Calculated properties

With DFT (PBEsol), we obtain for interstitial F in a stack of monoclinic HfO2(010) between TiN(001) electrodes with 7.5 extra O per nm² (0.6 Å from the outermost electrode layer at interface 1, areal density 9.4×10¹³ cm⁻²) (remark: one site in one model; includes a wider rearrangement of the stack; only its sign was checked against measurements) a shift in electron barrier height (positive if the EWF increases) of 0.15 eV.
With hybrid DFT (HSE06), we obtain for C in place of O in the a-Al2O3 stack between TiN(001) electrodes (mixed Al/Ti site (3 Al, 1 Ti), 2.1 Å from the electrode's outermost plane at interface 1, 8.6×10¹³ cm⁻²) (remark: one site in one model; includes a wider rearrangement of the stack; only its sign was checked against measurements) a shift in electron barrier height (positive if the EWF increases) of 0.33 eV.
Calculations on interstitial H in a stack of amorphous Ta2O5 between TiN(001) electrodes with 5.2 more O per nm² (2.4 Å from the electrode's outer plane at interface 1, 8.6×10¹³ per cm²) with hybrid DFT (HSE06) (remark: one site in one model; only its sign was checked against measurements) yield a shift in electron barrier height (positive if the EWF increases) of -0.13 eV.
Calculations on interstitial B in a stack of orthorhombic Hf0.5Zr0.5O2 between TiN(111) electrodes with 5.6 more O per nm² (1.6 Å from the outermost electrode layer at interface 1, areal density 6.3×10¹³ cm⁻²) with hybrid DFT (HSE06) (remark: one site in one model; the defect moves or rebonds away from this site; another form of the defect shifts it differently; run without spin; only its sign was checked against measurements) yield a shift in electron barrier height (positive if the EWF increases) of 0.15 eV.
With DFT (PBEsol), we obtain for H on O's site in a stack of monoclinic HfO2(001) between TaN(001) electrodes (2.3 Å from the electrode's outer plane at interface 1, at a site bonded to 2 Hf + 1 Ta, 7.5×10¹³ per cm²) (remark: one site in one model; the defect moves or rebonds away from this site; includes a wider rearrangement of the stack; another form of the defect shifts it differently; only its sign was checked against measurements) a shift in electron barrier height (positive if the EWF increases) of -0.16 eV.
Calculations on interstitial F in a stack of orthorhombic Hf0.5Zr0.5O2 between W(001) electrodes with 6.0 more O per nm² (2.5 Å from the electrode's outer plane at interface 1, 7.5×10¹³ per cm²) with DFT (PBEsol) (remark: one site in one model; the defect moves or rebonds away from this site; includes a wider rearrangement of the stack; only its sign was checked against measurements) yield a shift in electron barrier height (positive if the EWF increases) of 0.13 eV.
Calculations on interstitial H in a stack of amorphous HfO2 between Ti3AlC(001) electrodes (0.9 Å from the electrode's outer plane at interface 1, 7.2×10¹³ per cm²) with hybrid DFT (HSE06) (remark: one site in one model; run without spin; only its sign was checked against measurements) yield a shift in electron barrier height (positive if the EWF increases) of 0.04 eV.
With hybrid DFT (HSE06), we obtain for interstitial F in a stack of amorphous HfO2 between W(110) electrodes with 6.2 more O per nm² (2.2 Å from the electrode's outer plane at interface 1, 8.8×10¹³ per cm²) (remark: one site in one model; only its sign was checked against measurements) a shift in electron barrier height (positive if the EWF increases) of 0.00 eV.
Calculations on a Pt vacancy in a stack of monoclinic HfO2(010) between Pt(111) electrodes (at interface 1, in the electrode monolayer next to the oxide, with 1 O–defect and 9 Pt–defect bonds, 9.4×10¹³ cm⁻²) with hybrid DFT (HSE06) (remark: one site in one model; run without spin; only its sign was checked against measurements) yield a shift in electron barrier height (positive if the EWF increases) of 0.07 eV.
With DFT (r2SCAN), we obtain for N in place of O in the a-ZrO2 stack between TiN(001) electrodes (mixed Ti/Zr site (1 Ti, 3 Zr), 2.1 Å from the electrode's outermost plane at interface 1, 8.6×10¹³ cm⁻²) (remark: one site in one model; includes another atom's leaving its site; includes a wider rearrangement of the stack; another form of the defect shifts it differently; the oxide holds a little charge at the Fermi level; only its sign was checked against measurements) a shift in electron barrier height (positive if the EWF increases) of -0.16 eV.
Calculations on La_Al in an amorphous-Al2O3 stack between Mo(110) electrodes carrying 6.2×10¹⁴ additional O per cm² (2.4 Å from the outer electrode plane, interface 1, nearest neighbours 5 O, 8.9×10¹³ per cm²) with hybrid DFT (HSE06) (remark: one site in one model; only its sign was checked against measurements) yield a shift in electron barrier height (positive if the EWF increases) of 0.03 eV.